Simulation summary

Within DFT (PBEsol), selenium at the Σ5 (310)[001] symmetric tilt grain boundary in fcc copper (A = 0.81 nm² per solute) (remark: only its sign in r2SCAN was checked against measurements) is found to have a Rice-Wang change in work of separation per solute atom, solute at its most stable site on either fracture surface (negative if embrittling) of -1.82 eV. Zr at the Σ9 symmetric tilt boundary with GB plane (114) and tilt axis [1-10] in bcc Mo (A = 0.84 nm² per solute) was studied in RPBE (remark: only its sign in r2SCAN was checked against measurements), where its Rice-Wang change in work of separation per solute atom, solute at its most stable site on either fracture surface (negative if embrittling) equals 0.34 eV. Cu at the Σ3 (111)[1-10] symmetric tilt grain boundary in fcc Rh (one solute atom per 0.75 nm²) was studied in DFT (r2SCAN) (remark: only its sign was checked against measurements; the host has moments that may be an artifact), where its Rice-Wang change in work of separation per solute atom, solute at its most stable site on either fracture surface (negative if embrittling) equals -0.26 eV and its W_sep(segregated) − W_sep(clean), solute at the lowest-energy site on either fracture surface equals -0.06 J m-2.